rutile GeO2 (space group P42/mnm), Pd on Ge's site, charge -1, spin 1/2, about C2h symmetry, nucleus: Ge with 6 O at 1.86 to 1.92 Å, 3.43 Å from the atom with the most spin, mean of 2 alike | DD-PBE0 on HSE06 geometries | e²qQ/h of ⁷³Ge 12.2 MHz | site spin magnetisation (Voronoi-cell integration) 0.001 electrons
beta-gallia (space group No. 12), zinc substitutional on gallium complexed with a germanium substitutional on gallium, charge +1, spin 1/2, on the Ga site with 4 O at a mean 1.84 Å and the Ga site with 4 O at a mean 1.84 Å, about C1 symmetry, nucleus: Ge with 4 O at 1.74 to 1.78 Å, part of the defect, 4.73 Å from the atom with the most spin | DD-PBE0 on HSE06 geometries | e²qQ/h of ⁷³Ge -19.3 MHz | site spin magnetisation (Voronoi-cell integration) 0.000 electrons
wurtzite gallium(III) nitride, germanium substitutional on gallium complexed with a calcium substitutional on gallium, charge +1, spin 1/2, about C1 symmetry, nucleus: Ge with 4 N at 1.83 to 1.89 Å, part of the defect, 4.92 Å from the atom with the most spin | DD-PBE0 on HSE06 geometries | e²qQ/h of ⁷³Ge 15.6 MHz | site spin magnetisation (Voronoi-cell integration) 0.000 electrons